Computed values

At the PBE0-D3(BJ) on r2SCAN+rVV10 geometries level, one CO molecule in GeSe2 glass (remark: not checked against measurements; a learned potential made the glass; in some cells counted from a lower form of the glass) shows a solution energy at the most stable site (relative to the free gas, negative if bound, median of 5 cells) of -0.30 eV.

According to PBE0-D3(BJ) on r2SCAN+rVV10 geometries, one Ar atom in amorphous InGaZnO4 (remark: not checked against measurements; a learned potential made the glass) has a solution energy at the most stable site (relative to the free gas, negative if bound, median of 5 cells) of 1.41 eV.

According to r2SCAN+rVV10, one He atom in As2Se3 glass (remark: not checked against measurements; a learned potential made the glass) has a solution energy at the most stable site (relative to the free gas, negative if bound, median of 5 cells) of 0.02 eV and a median solution energy over 5 cells with zero-point correction (most favourable site in each, relative to the free gas, negative if bound) of 0.05 eV.

According to r2SCAN+rVV10, one H2O molecule in amorphous Nb2O5 (remark: not checked against measurements; a learned potential made the glass; for the intact gas, which may also react with the glass; in some cells counted from a lower form of the glass) has a solution energy at the most stable site (relative to the free gas, negative if bound, median of 5 cells) of -1.32 eV and a median solution energy over 5 cells with zero-point correction (most favourable site in each, relative to the free gas, negative if bound) of -1.21 eV.

At the rev-vdW-DF2 on r2SCAN+rVV10 geometries level, one triplet O2 molecule in a-SiOₓ (x = 1.75, Si40O70 model) (remark: not checked against measurements; the glass is a bond-switching model; the search can miss sites where the gas takes an electron or reacts) shows a solution energy at the most stable site (relative to the free gas, negative if bound, median of 5 cells) of -0.27 eV.

At the rev-vdW-DF2 on r2SCAN+rVV10 geometries level, one Ar atom in a-SiOₓ (x = 1.5, Si44O66 model) (remark: not checked against measurements; the glass is a bond-switching model) shows a solution energy at the most stable site (relative to the free gas, negative if bound, median of 5 cells) of -0.20 eV.

At the PBE0-D3(BJ) on r2SCAN+rVV10 geometries level, one He atom in amorphous MgAl2O4 (remark: not checked against measurements; a learned potential made the glass) shows a solution energy at the most stable site (relative to the free gas, negative if bound, median of 5 cells) of 0.18 eV.